{"formula": "MoSi₂N₄", "sg": "#194", "xc": "the Wannier-Mott model (on r2SCAN's masses and permittivity)", "calculated excitonic binding energy entering the optical bandgap [eV]": 0.13}
{"formula": "CuAuF₆", "sg": "#148", "xc": "r²SCAN", "magnetic moment per atom [Bohr magnetons per atom]": 0.00}
{"formula": "TlCuHfSe₃", "sg": "#63", "xc": "r²SCAN", "volume [Å³ per atom]": 23.9}
{"formula": "CsNbS₃", "sg": "#36", "xc": "r2SCAN+rVV10", "volume [Å³ per atom]": 27.7}
{"formula": "cinnabar HgTe", "sg": "P3121", "experiment": "HgTe (F-43m): shear modulus = 14.6 GPa (290 K, Hill average from single-crystal stiffnesses), Young's modulus = 39.4 GPa (290 K, Hill average from single-crystal stiffnesses)", "xc": "r2SCAN+rVV10", "modulus of rigidity [GPa]": 14, "tensile modulus [GPa]": 36}
{"formula": "RbCu₂As₄", "sg": "#139", "xc": "r2SCAN+rVV10", "theoretical density [g/cm³]": 5.44, "energy above the convex hull of competing phases [meV/atom]": 41, "atomization energy per atom [eV atom⁻¹]": 3.24, "DOS at EF [per eV per atom]": 0.18}
{"formula": "BaLuCuTeS₂", "sg": "#63", "xc": "HSE06", "calculated minimum direct band gap [eV]": 1.42, "theoretical density [g/cm³]": 5.86, "energy above the convex hull of competing phases [meV/atom]": 72}
{"formula": "indium nitride", "sg": "#194", "experiment": "InN (P63mc): formation enthalpy = -4.8 kcal/mol (298 K)", "xc": "r²SCAN", "formation energy from the elements [eV atom⁻¹]": 0.26}
{"formula": "Rb₂NaPrAs₂", "sg": "#115", "xc": "r²SCAN", "remark": "4f moments left out", "magnetic moment per atom [Bohr magnetons per atom]": 0.00}
{"formula": "β-Na₂ThF₆", "xc": "r²SCAN", "theoretical density [g/cm³]": 5.54, "energy above the convex hull of competing phases [meV/atom]": -34, "atomization energy per atom [eV atom⁻¹]": 5.32}
{"formula": "antiperovskite Mn3ZnC", "sg": "Pm-3m", "xc": "PBE", "volume [Å³ per atom]": 11.6}
{"formula": "RbMnCrSe₂", "sg": "#119", "xc": "HSE06", "calculated minimum direct band gap [eV]": 1.11}
{"formula": "thallium tetrathiophosphate", "sg": "#36", "experiment": "Tl3PS4 (Pnma): band gap = 2.0 eV (from S K emission and absorption edges, error 0.2 eV, X-ray emission and absorption)", "xc": "HSE06", "calculated E_gap [eV]": 2.46}
{"formula": "rhenium tetrachloride", "sg": "#2", "xc": "r2SCAN+rVV10", "volume [Å³ per atom]": 25.6}
{"formula": "HgGa4P4Se", "sg": "R3m", "xc": "r²SCAN", "formation energy from the elements [eV atom⁻¹]": -0.45}
{"formula": "Cs5BiSnTe3", "sg": "P1", "xc": "HSE06", "volume [Å³ per atom]": 57.2}
{"formula": "BaCu2SnSe4", "sg": "Ama2", "xc": "HSEsol", "formation energy from the elements [eV atom⁻¹]": -0.91}
{"formula": "CrV₂O₄", "sg": "#109", "xc": "r²SCAN", "calculated E_gap [eV]": 0.49}
{"formula": "Tl3InCl6", "sg": "P312", "xc": "HSEsol", "calculated E_gap [eV]": 3.07}
{"formula": "cobalt tetrafluoride", "sg": "#64", "xc": "r²SCAN", "theoretical density [g/cm³]": 3.61, "atomization energy per atom [eV atom⁻¹]": 3.37}
{"formula": "PbNbS₃", "sg": "#3", "xc": "r²SCAN", "formation energy from the elements [eV atom⁻¹]": -0.97}
{"formula": "LiCoPdF₆", "sg": "#163", "xc": "PBE", "volume [Å³ per atom]": 11.5}
{"formula": "SrLa2BeO5", "sg": "I4/mcm", "xc": "r²SCAN", "theoretical density [g/cm³]": 6.23, "energy above the convex hull of competing phases [meV/atom]": 55, "atomization energy per atom [eV atom⁻¹]": 6.42}
{"formula": "Cs₆O₂IBr", "sg": "#187", "xc": "r2SCAN+rVV10", "volume [Å³ per atom]": 37.5}
{"formula": "Ba₂CdO₂S", "sg": "#160", "case": "gap: HSE06, wavelength: 589, thickness: 500", "xc": "r2SCAN with independent particles and HSE06's gap, where absorption reaches 1 per μm", "remark": "by direct transitions alone, 0.07 eV above the indirect gap", "absorption onset (α = 1 μm⁻¹) [eV]": 3.15}
{"formula": "RbPuO4", "sg": "P4/mmm", "xc": "r²SCAN", "volume [Å³ per atom]": 18.1}
{"formula": "NiFeO(AsO4)", "sg": "C2/c", "xc": "PBE+U", "calculated E_gap [eV]": 1.66}
{"formula": "Zr₂SnS₆", "sg": "#162", "xc": "r2SCAN+rVV10", "theoretical density [g/cm³]": 3.93, "energy above the convex hull of competing phases [meV/atom]": 62, "atomization energy per atom [eV atom⁻¹]": 5.07}
{"formula": "Mn₂ScTaO₆", "sg": "#146", "xc": "r2SCAN+U", "volume [Å³ per atom]": 11.6}
{"formula": "CdFeF₄", "sg": "#15", "xc": "r2SCAN+U", "theoretical density [g/cm³]": 5.37}
{"formula": "(C₃H₃N₃)₂(I₂)", "sg": "#2", "xc": "r²SCAN", "theoretical density [g/cm³]": 2.17, "energy above the convex hull of competing phases [meV/atom]": 412, "atomization energy per atom [eV atom⁻¹]": 4.36}
{"formula": "V₂Al", "sg": "#71", "xc": "r²SCAN", "volume [Å³ per atom]": 14.4}